Simulation summary

Hf2O10Zr3 [C2/m, monoclinic] | SevenNet-0 (machine-learned potential) (remark: without LO-TO splitting) | highest zone-center phonon: 627 cm-1
Ga4P3As [Amm2] | DFT-PBEsol | volume: 20.7 Å³/atom
W2MoReTe8 [Pm] | PBE+D3(BJ) | lattice constant a: 6.295 Å | lattice constant b: 3.446 Å | lattice constant c: 13.61 Å | density: 9.434 g/cm³ | mean distance to the nearest neighbour: 2.718 Å | β of the conventional cell: 94.98 °
CsF6RbZr [P-3m1, trigonal], uniaxial [1-100] strain of +1.5%, laterally clamped | rSCAN | calculated band gap: 7.63 eV
fluorite-type PtSn2 | DFT-PBEsol | density of states within about 0.2 eV of the Fermi level: 0.346 states/eV per atom | mean Fermi velocity: 8.872 10⁵ m/s
MoS4W, freestanding sheet | PBE0@PBE | calculated smallest direct gap: 3.048 eV
Au3InSn [P2/m, monoclinic], constrained to the Au3InBi lattice | DFT-PBE (remark: doubtful: the k-mesh, or the interpolation on it, may be too coarse) | density of states within about 0.2 eV of the Fermi level: 0.305 states/eV per atom
CsK [Pm-3m, cubic], -3% isotropic strain within the (001) plane | DFT-r2SCAN | density: 1.457 g/cm³ | mean distance to the nearest neighbour: 5.040 Å | shortest distance from Cs to its first shell of neighbours: 5.040 Å | longest distance from Cs to its first shell of neighbours: 5.040 Å | strain normal to the (001) plane: 6.047 %
Na5NiO2S [P4/mmm, tetragonal], -2% isotropic strain within the (100) plane | DFT-PBE | magnetic moment: 0.11 μB/atom
MoNaS3 [Pm-3m, cubic], at 3 gigapascals | MACE-MPA-0 (machine-learned potential) | volume: 20.4 Å³/atom
In2SeS, sheet | HSE06@PBE (remark: doubtful) | electron affinity: 4.12 eV
CNbSiTa [R3m, rhombohedral] | DFT-PBE | density of states within about 0.2 eV of the Fermi level: 0.671 states/eV per atom | mean Fermi velocity: 4.984 10⁵ m/s
delta-gallium selenide, -0.5% [11-20] uniaxial strain | DFT (LDA) | electron effective mass: 0.10 m_e [experiment: unstrained GaSe (phase not stated): electron mass 0.17 m_e (in the basal plane, direct-gap conduction band minimum)]
Ga2ScAlO6 [P4/mmm] | WC | density of states within about 0.2 eV of the Fermi level: 0.610 states/eV per atom
SiGeN2O [P21], +2% biaxial strain in the (100) plane | DFT (LDA) | electron effective mass: 0.42 m_e
TiO2 [P42/nmc] | DFT-PBEsol | lattice constant a: 3.366 Å | lattice constant c: 5.120 Å | density: 4.572 g/cm³ | mean distance to the nearest neighbour: 1.891 Å | shortest distance from Ti to another atom: 1.891 Å [experiment: TiO2 (rutile, P42/mnm): density 4.17 g/cm³]
bismuth sulfide [R-3m, rhombohedral] | PBE+D3(BJ) | lowest optical phonon at the zone centre (negative if imaginary): 43.25 cm⁻¹
Al2Fe6Si3Sn [P3m1, trigonal] | DFT-PBEsol | density of states within about 0.4 eV of the Fermi level: 0.654 states/eV per atom | spin polarisation near the Fermi level: -56.62 % | largest spin moment on one atom: 1.452 μB
CuNi2Ru2 [C2/m, monoclinic], -1.6% isotropic strain within the (100) plane | MACE-MPA-0 (machine-learned potential) | energy relative to the unstrained cell: 6.771 meV/atom | mean in-plane stress, positive in tension: -5.508 GPa
GeO5W [Pmma, orthorhombic], +0.5% [100] uniaxial strain | MACE-MPA-0 (machine-learned potential) | energy relative to the unstrained cell: 0.199 meV/atom | uniaxial stress, positive in tension: 1.119 GPa
NaLiMn2S4 [Pmm2] | vdW-DF2 (remark: not the ground state) | density of states within about 0.2 eV of the Fermi level: 0.423 states/eV per atom | spin polarisation near the Fermi level: 74.05 % | largest spin moment on one atom: 3.851 μB
AlGaP2 [R3m, rhombohedral] | SevenNet-0 (machine-learned potential) | volume: 20.9 Å³/atom
SSeSn, freestanding sheet | rev-vdW-DF2 | calculated smallest direct gap: 1.298 eV
AlInN6Sc2Y2 [P2/m, monoclinic], -3% isotropic strain within the (001) plane | PET-OMAD-S+D3(BJ) (machine-learned potential) | energy relative to the unstrained cell: 30.07 meV/atom | mean in-plane stress, positive in tension: -14.33 GPa